| Compound | Symmetry | Case | Theory | Remark | Result |
|---|---|---|---|---|---|
| CaLaScO₄ (calcium lanthanum scandium oxide) | I4mm | - | DFT-LDA | doubtful | harmonic mean of the directional hole effective masses 1.557 m_0 |
| BaCaV2O6 | P4/mmm | - | GGA-PBEsol | doubtful | magnetic moment per atom 0.1 μB/atom |
| Ge₃Si₃N₈ | R3̄m | - | GGA-PBE | - | harmonic mean of the directional hole effective masses 0.654 m_0 |
| W3MoO12 | P4 | +1% uniaxial strain along [001] | GGA-PBEsol | - | unit cell dimension a 5.230 angstrom; c-axis length 7.961 angstrom; ρ 6.402 g/cm³; mean nearest-neighbour (NN) spacing 1.824 angstrom; shortest center-to-vertex distance in the O coordination polyhedron 1.730 angstrom; longest center-to-vertex distance in the O coordination polyhedron 1.903 angstrom |